First-principles data

Crystal, Case, Theory, Remark, Stable charge state at the VBM of amorphous HfO2 [e], Stable charge state with the Fermi level at the conduction band minimum of a-HfO2 [e]
niobium substituting for hafnium near the interface of amorphous HfO2 on amorphous SiO2, "distance to interface 2 = 0.2 Å, in a-HfO2, O coordination number 7", TASK, one site in one model; shallow levels aren't counted; includes a wider rearrangement of the stack, 1, -4